Computed values

With r²SCAN+rVV10//rev-vdW-DF2, we obtain for adsorbed cyclo-CH(O)CH₂CH₂CHCHCH₂CH₂CH on the (111) surface of iridium (remark: the same calculation in rev-vdW-DF2 missed its lab check; some starts fell apart, so it may be short-lived) a formation energy relative to H₂O(g), CH₄(g) and H₂(g) of 7.33 eV.

Calculations on Mo on Hf's site in monoclinic HfO2 [P21/c] (charge +2) with r²SCAN yield a separation between molybdenum and its 4th closest neighboring oxygen atom of 2.01 angstrom, a spring constant along the line from molybdenum to the 4th closest oxygen atom of 5.6 eV/Å², a separation between molybdenum and its 5th closest neighboring oxygen atom of 2.04 angstrom, a spring constant along the line from molybdenum to the 5th closest oxygen atom of 3.9 eV/Å², a separation between molybdenum and its 6th closest neighboring oxygen atom of 2.17 angstrom and a spring constant along the line from molybdenum to the 6th closest oxygen atom of 0.7 eV/Å².

With r²SCAN+rVV10, we obtain for an m-ZrO₂ (010) slab in vacuum (P21/c, 6 cation layers) (adsorbate density 1 NH₃/27 Å² on each face) (remark: not checked against measurements; rough) an E(triplet) − E(singlet) of 4.3 eV.

With PBEsol on r²SCAN+rVV10 geometries, we obtain for V_O point defect at the 180° DW on (110) in o-Hf₀.₅Zr₀.₅O₂ (Pca2_1) (with the tetragonal pattern reversed and the polar layers in register, cations ordered in planes that alternate along c, charge 0, defect at (0.25, 0.25, 0.25) of the non-polar parent's cell, 4-fold O site, one defect per 74 Å² of wall) (remark: not checked against measurements) a defect binding energy at the domain wall, where positive values favor binding of 0.050 eV and an energy difference between the two domains (absolute value) of 0.033 eV.

Calculations on tetrakis(dimethylamido)hafnium adsorbed on a full inhibitor layer of trimethoxy(propyl)silane (bound by Si(nPr)(OMe)3 → SiC5H13O2* + CH3O*; 1.7 per nm²) on pristine (100) surface of TiN (supercell area 1.78 nm², p_gas = 10 Pa) with transition-state theory on optB88-vdW//r²SCAN+rVV10 (remark: not checked against measurements; its electronic state is in doubt; with estimated vibrations) yield a log10 θeq of the intact molecule at 250 °C, neglecting reactions of -7.7.

With ωB97M-V//ωB97X-D3(BJ), we obtain for the gas-phase ligand exchange Pt(MeCp)(CH3)3 + AlH3 → PtH(CH3)3 + AlH2(MeCp) (remark: not checked against measurements) an enthalpy change at 298 K from the separated reactants to the singlet activated complex of step 1 of 2 of 7.5 kJ mol⁻¹.

With HSE06 ΔSCF on r²SCAN+rVV10 geometries, we obtain for a C atom (bonded to 3 H and Ga; one of 3 alike) of intact adsorbed GaMe3 on bare Si(100) in the p(2×2) buckled-dimer reconstruction (surface coverage 0.85 nm⁻²) (remark: its lab check passed, but had no case like this; at best metastable, as a reacted form is lower) a C 1s binding energy (referenced to the vacuum level of the adsorbate-free surface, calibrated to one measured line) of 287.30 eV.

With r²SCAN+rVV10, we obtain for the reaction Si-O + NH3 → Si-NH2 + H-O of one molecule with one Si-O bond in porous organosilicate glass (SiCOH) with two methyl groups to three Si (modelled as Si27C18O45H54) (at one 1.62 Å bond picked as typical, with the attacked Si bonded to 3 O and 1 C, and the leaving O to 2 Si at an angle of 141° to the bond) (remark: the glass is a bond-switching model) a ΔE_ZPE (free gas + empty glass → pre-reactive complex) of 0.05 eV, a ZPE correction to the barrier measured from the separated reactants (free gas and empty glass) of -0.01 eV and a ZPE correction to the reaction energy (from the gas-phase molecule and pristine glass) of 0.07 eV.

Calculations on GaAs (F-43m) with Si on 6.25% of the Ga sites (1.4×10²¹ cm⁻³) (periodic array of neutral dopants, at the undoped r2SCAN lattice, no spin-orbit coupling) with LAK on r²SCAN geometries (remark: the same calculation in HSE06 missed its lab check) yield a calculated electron-induced band gap change in the pristine host (jellium model, equal carrier density) of -0.011 eV.

With rev-vdW-DF2, we obtain for O(ads) on the Cu (100) facet (O coverage 1.7 atoms/nm², lowest-energy site) (remark: this method missed its lab check on pure metals) an O adsorption energy E_ads referenced to gas-phase H₂O minus H₂ (negative values are exothermic) of 0.26 eV.

With transition-state theory on r²SCAN+rVV10, we obtain for the reaction O-[C4H12NSi]* + Zr(NMe2)4 → O-Zr(NMe2)3* + [C4H12NSi]NMe2 (Zr(NMe2)4 = tetrakis(dimethylamido)zirconium) at a full inhibitor layer of bis(dimethylamino)dimethylsilane (bound by SiMe2(NMe2)2 + H* → SiC4H12N* + C2H7N; 2.1 per nm²) on amorphous SiO₂ surface bearing 4.1 OH groups per nm² (supercell area 1.45 nm², p_gas = 10 Pa) (remark: not checked against measurements; an unconfirmed saddle; one patch of a glass that a learned potential made; the slab has a lower form; with estimated vibrations) a log10(A / s⁻¹) for the reaction from the adsorbed state at 250 °C of 10.0 and a log10 of the first-order rate constant for reaction of the adsorbed species, in s⁻¹, at 250 °C of -8.3.

With RPBE ΔSCF on r²SCAN+rVV10 geometries, we obtain for a C atom (in C2H6N; bonded to 3 H and N; one of 2 alike) of the adsorbed product of the step Ti(NMe2)4 → Ti(NMe2)3* + NMe2* on pristine W(110) (surface coverage 0.88 nm⁻²) (remark: its lab check passed, but had no case like this; the product may have lower forms) an EB(C 1s) (EF = 0, calibrated to one experimental line) of 285.30 eV.

With optB88-vdW//rev-vdW-DF2, we obtain for the reaction Ir(EtCp)(cod)* + H* → Ir(cod)* + EtCpH* on Al/Ir-terminated IrAl(110) (EtCpH: 1-ethylcyclopentadiene, cod: 1,5-cyclooctadiene) (remark: the same calculation in rev-vdW-DF2 missed its lab check; the path may rise further; a lower path, on which other bonds change too, may exist; only an estimate, as no saddle converged) an activation energy relative to the separately adsorbed reactants of 1.76 eV.

With r²SCAN, we obtain for a single Pd self-diffusion hop by the vacancy mechanism in Pd-Al compound PdAl [P2₁3, No. 198] (jump distance 3 Å, fractional displacement (0.2, -0.3, 0.5)) (remark: not checked against measurements) a migration barrier of 1.99 eV.

Calculations on a 5-layer stack of WSe2 in AbA BcB CaC AcA BaB stacking (sites lettered from the bottom, anions in capitals) with LDA (remark: not checked against measurements) yield a separation of the closest atomic planes of layers 1 and 2 (numbered bottom to top) of 3.079 angstrom, a separation of the closest atomic planes of layers 2 and 3 (numbered bottom to top) of 3.087 angstrom, a separation of the closest atomic planes of layers 3 and 4 (numbered bottom to top) of 3.070 angstrom and a separation of the closest atomic planes of layers 4 and 5 (numbered bottom to top) of 3.080 angstrom.

With HSE06, we obtain for a carbon-for-oxygen substitution in rock-salt magnesium oxide (charge -1, spin 1/2, about D3d symmetry, nucleus: O with 6 Mg at 2.10 to 2.11 Å, 5.95 Å from the atom with the most spin, mean of 6 alike) a ¹⁷O Fermi contact term of -0.39 MHz, a ¹⁷O anisotropic HFCC A_aniso (A∥ = A_iso + 2A_aniso) of -0.18 MHz, a ¹⁷O quadrupole coupling constant of 0.10 MHz, a net unpaired spin inside the atomic Voronoi polyhedron of 0.001 electrons and a p-projected spin magnetization within the atom's PAW sphere of 0.001 electrons.